{"compound": "TiTaCu₂", "space_group": "P-6m2", "method": "PET-OMAD-S (machine-learned potential)", "elastic constant C11 [GPa]": 150.1, "elastic constant C12 [GPa]": 175.5, "elastic constant C13 [GPa]": 109.8, "elastic constant C33 [GPa]": 236.8, "elastic constant C44 [GPa]": 35.82}
{"compound": "Mg₃ZnSn₂O₈", "space_group": "P-3m1", "method": "PET-OMat-S+D3(BJ) (machine-learned potential)", "remark": "doubtful: the cell is unstable against strain in DFT", "elastic constant C11 [GPa]": 155.5, "elastic constant C12 [GPa]": 85.94, "elastic constant C13 [GPa]": 54.39, "elastic constant C33 [GPa]": 298.5, "elastic constant C44 [GPa]": -31.92}
{"compound": "Mo₃Al₂Cu₃", "space_group": "P-4m2", "method": "PET-OMat-S (machine-learned potential)", "remark": "doubtful: the cell is unstable against strain in DFT", "elastic constant C11 [GPa]": 154.0, "elastic constant C12 [GPa]": 186.8, "elastic constant C13 [GPa]": 157.5, "elastic constant C33 [GPa]": 179.2, "elastic constant C44 [GPa]": 43.34}
{"compound": "In₂Ga₂NAs₃", "space_group": "P3m1", "method": "PET-OMat-S (machine-learned potential)", "remark": "doubtful: the cell is unstable against strain in DFT", "elastic constant C11 [GPa]": -53.23, "elastic constant C12 [GPa]": 178.1, "elastic constant C13 [GPa]": 36.45, "elastic constant C33 [GPa]": 125.8, "elastic constant C44 [GPa]": 23.02}
{"compound": "Pb3Ta2O8", "space_group": "R-3m", "method": "MACE-MPA-0 (machine-learned potential)", "remark": "doubtful: the cell is unstable against strain in DFT", "elastic constant C11 [GPa]": 78.09, "elastic constant C12 [GPa]": 68.41, "elastic constant C13 [GPa]": 70.95, "elastic constant C33 [GPa]": 181.3, "elastic constant C44 [GPa]": -25.16}
{"compound": "ZnGa₇", "space_group": "Fm-3m", "method": "PET-OMat-S (machine-learned potential)", "elastic constant C11 [GPa]": 46.17, "elastic constant C12 [GPa]": 42.61, "elastic constant C44 [GPa]": -3.15}
{"compound": "HfMoSi₂C₄", "space_group": "P3m1", "method": "SOGGA11", "remark": "doubtful: the cell is unstable against strain in DFT", "elastic constant C11 [GPa]": 334.3, "elastic constant C12 [GPa]": 136.4, "elastic constant C13 [GPa]": 116.7, "elastic constant C33 [GPa]": 412.3, "elastic constant C44 [GPa]": -118.3}
{"compound": "LaIn₂O₄I", "space_group": "P4/mmm", "method": "AM05", "remark": "doubtful: the cell is unstable against strain in DFT", "elastic constant C11 [GPa]": 163.2, "elastic constant C12 [GPa]": 74.70, "elastic constant C13 [GPa]": 20.17, "elastic constant C33 [GPa]": 69.55, "elastic constant C44 [GPa]": -38.13}
{"compound": "IrWO₅", "space_group": "I4mm", "method": "PBEsol", "remark": "doubtful: the cell is unstable against strain in DFT", "elastic constant C11 [GPa]": 315.8, "elastic constant C12 [GPa]": 192.5, "elastic constant C13 [GPa]": 55.33, "elastic constant C33 [GPa]": 86.12, "elastic constant C44 [GPa]": 6.44}
{"compound": "La₃Sn₂Ga", "space_group": "P-3m1", "method": "PET-MAD-S 1.6 (machine-learned potential)", "remark": "doubtful: the cell is unstable against strain in DFT", "elastic constant C11 [GPa]": 67.81, "elastic constant C12 [GPa]": 54.56, "elastic constant C13 [GPa]": 28.13, "elastic constant C33 [GPa]": 88.13, "elastic constant C44 [GPa]": 2.36}
{"compound": "Na₂TlPSe₄", "space_group": "I-42m", "method": "HSE06", "remark": "doubtful: the cell is unstable against strain in DFT", "elastic constant C11 [GPa]": 41.38, "elastic constant C12 [GPa]": 14.82, "elastic constant C13 [GPa]": 13.90, "elastic constant C33 [GPa]": 25.50, "elastic constant C44 [GPa]": 6.49}
{"compound": "Pd₂Cu₂Sn", "space_group": "I4mm", "method": "MACE-MPA-0 (machine-learned potential)", "elastic constant C11 [GPa]": 119.8, "elastic constant C12 [GPa]": 122.0, "elastic constant C13 [GPa]": 99.66, "elastic constant C33 [GPa]": 198.3, "elastic constant C44 [GPa]": 43.63}
{"compound": "WAgGa₂", "space_group": "P4/mmm", "method": "HSE06", "remark": "doubtful: the cell is unstable against strain in DFT", "elastic constant C11 [GPa]": 224.8, "elastic constant C12 [GPa]": 78.03, "elastic constant C13 [GPa]": 117.2, "elastic constant C33 [GPa]": 291.4, "elastic constant C44 [GPa]": 54.28}
{"compound": "lanthanum orthoantimonate", "space_group": "I4₁/a", "method": "SevenNet-l3i5+D3(BJ) (machine-learned potential)", "elastic constant C11 [GPa]": 192.9, "elastic constant C12 [GPa]": 121.6, "elastic constant C13 [GPa]": 75.23, "elastic constant C33 [GPa]": 166.2, "elastic constant C44 [GPa]": 28.34}
{"compound": "LaSc2O4I", "space_group": "P4/mmm", "method": "MACE-MPA-0 (machine-learned potential)", "remark": "doubtful: the cell is unstable against strain in DFT", "elastic constant C11 [GPa]": 177.3, "elastic constant C12 [GPa]": 67.59, "elastic constant C13 [GPa]": 10.36, "elastic constant C33 [GPa]": 74.34, "elastic constant C44 [GPa]": -16.25}
{"compound": "KCl₂F", "space_group": "P4/mmm", "method": "PBEsol", "elastic constant C11 [GPa]": 35.17, "elastic constant C12 [GPa]": 11.18, "elastic constant C13 [GPa]": 6.25, "elastic constant C33 [GPa]": 92.01, "elastic constant C44 [GPa]": -1.23}
{"compound": "W₂MnRu", "space_group": "Fm-3m", "method": "PBEsol", "remark": "doubtful: the cell is unstable against strain in DFT", "elastic constant C11 [GPa]": 235.1, "elastic constant C12 [GPa]": 320.8, "elastic constant C44 [GPa]": 100.4}
{"compound": "AgCu", "space_group": "Pm-3m", "method": "EAM (force field)", "elastic constant C11 [GPa]": 106.0, "elastic constant C12 [GPa]": 117.2, "elastic constant C44 [GPa]": 62.44}
{"compound": "Sr₂Pd", "space_group": "Fm-3m", "method": "LDA", "elastic constant C11 [GPa]": 82.49, "elastic constant C12 [GPa]": 12.92, "elastic constant C44 [GPa]": -3.23}
{"compound": "Na₂N₃I", "space_group": "P4/mbm", "method": "SevenNet-l3i5 (machine-learned potential)", "elastic constant C11 [GPa]": 13.07, "elastic constant C12 [GPa]": 54.48, "elastic constant C13 [GPa]": 3.20, "elastic constant C33 [GPa]": 54.28, "elastic constant C44 [GPa]": -1.98}
{"compound": "HfPtNiZn", "space_group": "F-43m", "method": "PET-OMat-S (machine-learned potential)", "elastic constant C11 [GPa]": 165.4, "elastic constant C12 [GPa]": 165.9, "elastic constant C44 [GPa]": 40.36}
{"compound": "Cs₂Rb₂OI₂", "space_group": "I4/mmm", "method": "SevenNet-0 (machine-learned potential)", "elastic constant C11 [GPa]": 19.54, "elastic constant C12 [GPa]": 5.89, "elastic constant C13 [GPa]": 3.72, "elastic constant C33 [GPa]": 13.53, "elastic constant C44 [GPa]": 0.05, "highest zone-centre vibration of the computed cell [cm⁻¹]": 169.3}
{"compound": "LaScCu₂O₂Te₂", "space_group": "P4mm", "method": "PBEsol", "remark": "doubtful: the cell is unstable against strain in DFT", "elastic constant C11 [GPa]": 157.1, "elastic constant C12 [GPa]": 47.76, "elastic constant C13 [GPa]": 56.39, "elastic constant C33 [GPa]": 103.0, "elastic constant C44 [GPa]": -8.22}
{"compound": "VTl₂F₄", "space_group": "I4/mmm", "method": "HISS", "elastic constant C11 [GPa]": 106.8, "elastic constant C12 [GPa]": 26.98, "elastic constant C13 [GPa]": 26.53, "elastic constant C33 [GPa]": 54.32, "elastic constant C44 [GPa]": -6.81, "largest spin moment on one atom [μB]": 2.447}
{"compound": "TiMo2SiC4", "space_group": "P3m1", "method": "SevenNet-l3i5 (machine-learned potential)", "remark": "doubtful: it relaxed to a cell whose proportions differ from the given one's by over 8%", "elastic constant C11 [GPa]": 263.3, "elastic constant C12 [GPa]": 155.6, "elastic constant C13 [GPa]": 167.2, "elastic constant C33 [GPa]": 268.9, "elastic constant C44 [GPa]": -17.19}
{"compound": "AuCu₄", "space_group": "I4/mmm", "method": "PET-MAD-S 1.6 (machine-learned potential)", "remark": "doubtful: the cell is unstable against strain in DFT", "elastic constant C11 [GPa]": 124.0, "elastic constant C12 [GPa]": 146.2, "elastic constant C13 [GPa]": 132.6, "elastic constant C33 [GPa]": 155.3, "elastic constant C44 [GPa]": 83.11}
{"compound": "NaBrF₂", "space_group": "P6₃/mmc", "method": "PET-MAD-S 1.6 (machine-learned potential)", "remark": "doubtful: the cell is unstable against strain in DFT", "elastic constant C11 [GPa]": 38.92, "elastic constant C12 [GPa]": 14.01, "elastic constant C13 [GPa]": 22.92, "elastic constant C33 [GPa]": 81.32, "elastic constant C44 [GPa]": -8.94}
{"compound": "BaY2O4", "space_group": "Fd-3m", "method": "PET-OMat-S (machine-learned potential)", "elastic constant C11 [GPa]": 91.21, "elastic constant C12 [GPa]": 109.5, "elastic constant C44 [GPa]": -76.47}
{"compound": "BaMg2AgIn", "space_group": "I4mm", "method": "PET-OMat-S (machine-learned potential)", "elastic constant C11 [GPa]": 31.89, "elastic constant C12 [GPa]": 33.31, "elastic constant C13 [GPa]": 29.87, "elastic constant C33 [GPa]": 38.55, "elastic constant C44 [GPa]": 16.64}
{"compound": "RbClF₂", "space_group": "R-3m", "method": "PBEsol", "elastic constant C11 [GPa]": 21.76, "elastic constant C12 [GPa]": 12.31, "elastic constant C13 [GPa]": 12.26, "elastic constant C33 [GPa]": 19.77, "elastic constant C44 [GPa]": -1.14}
{"compound": "Na₃CrH₆", "space_group": "R-3", "method": "PBEsol", "remark": "doubtful: the cell is unstable against strain in DFT", "elastic constant C11 [GPa]": 49.82, "elastic constant C12 [GPa]": 33.77, "elastic constant C13 [GPa]": 17.91, "elastic constant C33 [GPa]": 60.82, "elastic constant C44 [GPa]": -2.84}
{"compound": "LaLuNb₂O₈", "space_group": "I-4", "method": "SevenNet-0+D3(BJ) (machine-learned potential)", "remark": "doubtful: the cell is unstable against strain in DFT", "elastic constant C11 [GPa]": 211.1, "elastic constant C12 [GPa]": 114.8, "elastic constant C13 [GPa]": 74.28, "elastic constant C33 [GPa]": 175.4, "elastic constant C44 [GPa]": 33.98}